- tetragonal rutile tin(IV) oxide, bismuth at the tin position, charge 0, spin 1/2, about D2h symmetry, nucleus: Sn with 6 O at 2.04 to 2.07 Å, 3.76 Å from the atom with the most spin, mean of 4 alike: PBEsol on HSE06 geometries (remark: the isotropic part lacks core polarization) isotropic ¹¹⁹Sn hyperfine coupling a -237 MHz, axial ¹¹⁹Sn hyperfine coupling b (A∥ = a + 2b) -2.36 MHz